[r2SCAN + spin-orbit coupling] AgCuHgGeS4 (space group I-4, no. 82), holes (remark: The undoped crystal's own electrons and holes change the coefficient by 10 μV/K or more up to 10¹⁸ per cm³ at 300 K, up to 10¹⁹ at 600 K and up to 10²⁰ at 900 K, and the second set's often at heavier doping and lower temperature too. Those values, of which some even have their sign reversed, hang on the gap, and on giving electrons and holes the same relaxation time. r2SCAN usually makes a gap too narrow. HSE06 gives these bands a gap of 1.03 eV): S (900 K, doping 1e+18 cm⁻³) = -110 μV/K, S (900 K, doping 1e+19 cm⁻³) = -22 μV/K, S (900 K, doping 1e+20 cm⁻³) = 326 μV/K, S (900 K, doping 1e+21 cm⁻³) = 188 μV/K
[r2SCAN + spin-orbit coupling] hexagonal zinc thioindate (space group P-3m1, no. 164), electrons in the conduction band (remark: The undoped crystal's own electrons and holes change the coefficient by 10 μV/K or more up to 10¹⁸ per cm³ at 600 K and up to 10¹⁹ at 900 K, and the second set's often at heavier doping and lower temperature too. Those values hang on the gap, and on giving electrons and holes the same relaxation time. r2SCAN usually makes a gap too narrow. HSE06 gives these bands a gap of 1.00 eV): S (900 K, doping 1e+18 cm⁻³) = -236 μV/K, S (900 K, doping 1e+19 cm⁻³) = -231 μV/K, S (900 K, doping 1e+20 cm⁻³) = -87 μV/K
[HSE06 + spin-orbit coupling] Ca3ZnO4 (space group Cmmm, no. 65), electrons in the conduction band: S (900 K, doping 1e+18 cm⁻³) = -506 μV/K, S (900 K, doping 1e+19 cm⁻³) = -310 μV/K, S (900 K, doping 1e+20 cm⁻³) = -134 μV/K
[r2SCAN + spin-orbit coupling] Sr3Cu2Sc2O5S2 (space group I4/mmm), holes: S (900 K, doping 1e+18 cm⁻³) = 732 μV/K, S (900 K, doping 1e+19 cm⁻³) = 533 μV/K, S (900 K, doping 1e+20 cm⁻³) = 335 μV/K, S (900 K, doping 1e+21 cm⁻³) = 142 μV/K
[r2SCAN + spin-orbit coupling] barium gallate (space group Cmc2_1, no. 36), electrons in the conduction band: S (900 K, doping 1e+18 cm⁻³) = -512 μV/K, S (900 K, doping 1e+19 cm⁻³) = -316 μV/K, S (900 K, doping 1e+20 cm⁻³) = -139 μV/K
[HSE06 + spin-orbit coupling] rutile germanium(IV) oxide (space group P4_2/mnm, no. 136), electrons in the conduction band: S (900 K, doping 1e+18 cm⁻³) = -472 μV/K, S (900 K, doping 1e+19 cm⁻³) = -277 μV/K, S (900 K, doping 1e+20 cm⁻³) = -110 μV/K
[HSE06 + spin-orbit coupling] In3SiF7 (space group Cm, no. 8), electrons in the conduction band: S (900 K, doping 1e+18 cm⁻³) = -658 μV/K, S (900 K, doping 1e+19 cm⁻³) = -460 μV/K, S (900 K, doping 1e+20 cm⁻³) = -265 μV/K, S (900 K, doping 1e+21 cm⁻³) = -99 μV/K
[HSE06 + spin-orbit coupling] Bi(HSeO3)(SeO3) (space group Cc, no. 9), electrons in the conduction band: S (900 K, doping 1e+18 cm⁻³) = -713 μV/K, S (900 K, doping 1e+19 cm⁻³) = -514 μV/K, S (900 K, doping 1e+20 cm⁻³) = -316 μV/K, S (900 K, doping 1e+21 cm⁻³) = -118 μV/K
[r2SCAN + spin-orbit coupling] alpha-stannous sulfide, electrons in the conduction band (remark: The undoped crystal's own electrons and holes change the coefficient by 10 μV/K or more up to 10¹⁸ per cm³ at 600 K and up to 10¹⁹ at 900 K, and the second set's often at heavier doping and lower temperature too. Those values hang on the gap, and on giving electrons and holes the same relaxation time. r2SCAN usually makes a gap too narrow. HSE06 gives these bands a gap of 0.66 eV): S (900 K, doping 1e+18 cm⁻³) = -128 μV/K, S (900 K, doping 1e+19 cm⁻³) = -279 μV/K, S (900 K, doping 1e+20 cm⁻³) = -137 μV/K
[r2SCAN + spin-orbit coupling] C4H6O6Zn (space group P2_1/c, no. 14), holes: S (900 K, doping 1e+18 cm⁻³) = 864 μV/K, S (900 K, doping 1e+19 cm⁻³) = 665 μV/K, S (900 K, doping 1e+20 cm⁻³) = 466 μV/K, S (900 K, doping 1e+21 cm⁻³) = 266 μV/K
[HSE06 + spin-orbit coupling] rock-salt SrO (space group Fm-3m), holes: S (900 K, doping 1e+18 cm⁻³) = 906 μV/K, S (900 K, doping 1e+19 cm⁻³) = 708 μV/K, S (900 K, doping 1e+20 cm⁻³) = 510 μV/K, S (900 K, doping 1e+21 cm⁻³) = 316 μV/K
[r2SCAN + spin-orbit coupling] BaSr2Hf2O7 (space group I4/mmm), holes: S (900 K, doping 1e+18 cm⁻³) = 829 μV/K, S (900 K, doping 1e+19 cm⁻³) = 631 μV/K, S (900 K, doping 1e+20 cm⁻³) = 434 μV/K, S (900 K, doping 1e+21 cm⁻³) = 244 μV/K
[hybrid DFT (HSE06)] neodymium orthoarsenate (space group I4_1/a, no. 88), electrons in the conduction band: S (900 K, doping 1e+18 cm⁻³) = -757 μV/K, S (900 K, doping 1e+19 cm⁻³) = -559 μV/K, S (900 K, doping 1e+20 cm⁻³) = -363 μV/K, S (900 K, doping 1e+21 cm⁻³) = -178 μV/K
[HSE06 + spin-orbit coupling] BaGeB2S6 (space group P1, no. 1), electrons in the conduction band: S (900 K, doping 1e+18 cm⁻³) = -737 μV/K, S (900 K, doping 1e+19 cm⁻³) = -538 μV/K, S (900 K, doping 1e+20 cm⁻³) = -341 μV/K, S (900 K, doping 1e+21 cm⁻³) = -151 μV/K
[r2SCAN + spin-orbit coupling] AgAlP2Se6 (space group C2, no. 5), electrons in the conduction band: S (900 K, doping 1e+18 cm⁻³) = -580 μV/K, S (900 K, doping 1e+19 cm⁻³) = -386 μV/K, S (900 K, doping 1e+20 cm⁻³) = -227 μV/K, S (900 K, doping 1e+21 cm⁻³) = -126 μV/K
[r2SCAN + spin-orbit coupling] AuSiAs (space group C2, no. 5), electrons in the conduction band (remark: The undoped crystal's own electrons and holes change the coefficient by 10 μV/K or more up to 10¹⁸ per cm³ at 600 K and up to 10¹⁹ at 900 K, and the second set's often at heavier doping and lower temperature too. Those values hang on the gap, and on giving electrons and holes the same relaxation time. r2SCAN usually makes a gap too narrow. HSE06 gives these bands a gap of 0.78 eV): S (900 K, doping 1e+18 cm⁻³) = -9 μV/K, S (900 K, doping 1e+19 cm⁻³) = -354 μV/K, S (900 K, doping 1e+20 cm⁻³) = -290 μV/K, S (900 K, doping 1e+21 cm⁻³) = -120 μV/K